Within r2SCAN+U and PBEsol+U, trigonal LiCaNiF6 in P-31c, #163 is found to have a high-frequency relative permittivity of 2.61, an ionic dielectric constant of 4.72, a refractive index of 1.62, an optical birefringence of 0.024, a reflectance in the transparent region below the gap of 0.055 and an electronic dipole polarizability of 9.06 Å³ per formula unit.
Within DFT-HSE06, orthorhombic BaRu2O6 in Pbam, #55 is found to have a high-frequency relative permittivity of 9.88, a refractive index of 3.14, an optical birefringence of 0.828, a reflectance in the transparent region below the gap of 0.267 and an electronic dipole polarizability of 20.7 Å³ per formula unit.
Within DFT-r2SCAN, monoclinic TiGeO4 in P21/c, #14 is found to have a high-frequency relative permittivity of 5.56, an ionic dielectric constant of 125, a refractive index of 2.36, an optical birefringence of 0.162, a reflectance in the transparent region below the gap of 0.164 and an electronic dipole polarizability of 8.52 Å³ per formula unit.
spinel magnesium scandium sulfide was studied in DFT-r2SCAN, where its high-frequency relative permittivity equals 5.74, its ionic dielectric constant equals 8.11, its refractive index equals 2.40, its optical birefringence equals 0.000, its reflectance in the transparent region below the gap equals 0.169 and its electronic dipole polarizability equals 22.2 Å³ per formula unit.
trigonal SrNbVO6 in P3, #143 was studied in DFT-r2SCAN, where its high-frequency relative permittivity equals 4.29, its ionic dielectric constant equals 16.7, its refractive index equals 2.07, its optical birefringence equals 0.443, its reflectance in the transparent region below the gap equals 0.122 and its electronic dipole polarizability equals 15.4 Å³ per formula unit.
triclinic Ba2ZnB6O12 in P-1, #2 was studied in DFT-HSE06, where its high-frequency relative permittivity equals 2.69, its refractive index equals 1.64, its optical birefringence equals 0.117, its reflectance in the transparent region below the gap equals 0.059 and its electronic dipole polarizability equals 22.3 Å³ per formula unit.
trigonal CoSbAsO6 in P-31c, #163 was studied in DFT-HSE06, where its high-frequency relative permittivity equals 3.85, its refractive index equals 1.96, its optical birefringence equals 0.156, its reflectance in the transparent region below the gap equals 0.105 and its electronic dipole polarizability equals 11.3 Å³ per formula unit.
Li(NH3)BH4 in Pnma was studied in r2SCAN and r2SCAN+rVV10 (remark: has imaginary modes), where its high-frequency relative permittivity equals 2.22, its refractive index equals 1.49, its optical birefringence equals 0.038, its reflectance in the transparent region below the gap equals 0.039, its electronic dipole polarizability equals 6.01 Å³ per formula unit and its frequency of the highest polar LO mode equals 3551 cm-1.
triclinic CaCr2(PO4)2 in P-1, #2 was studied in r2SCAN+U and HSE06, where its high-frequency relative permittivity equals 2.94, its ionic dielectric constant equals 6.01, its refractive index equals 1.71, its optical birefringence equals 0.026, its reflectance in the transparent region below the gap equals 0.069 and its electronic dipole polarizability equals 15.0 Å³ per formula unit.
Within r2SCAN and r2SCAN+rVV10, Ba5OS4 in I4 is found to have a high-frequency relative permittivity of 4.37, an ionic dielectric constant of 16.0, a refractive index of 2.09, an optical birefringence of 0.006, a reflectance in the transparent region below the gap of 0.124 and an electronic dipole polarizability of 38.5 Å³ per formula unit.
Within r2SCAN+U and HSE06, monoclinic FeInCrF6 in C2, #5 (remark: has imaginary modes) is found to have a high-frequency relative permittivity of 2.57, a refractive index of 1.60, an optical birefringence of 0.012, a reflectance in the transparent region below the gap of 0.054, an electronic dipole polarizability of 12.1 Å³ per formula unit and a frequency of the highest polar LO mode of 577 cm-1.
monoclinic BaZn2(PO4)2 in P21/c, #14 was studied in DFT-r2SCAN, where its high-frequency relative permittivity equals 2.64, its ionic dielectric constant equals 4.38, its refractive index equals 1.62, its optical birefringence equals 0.018, its reflectance in the transparent region below the gap equals 0.057 and its electronic dipole polarizability equals 16.2 Å³ per formula unit.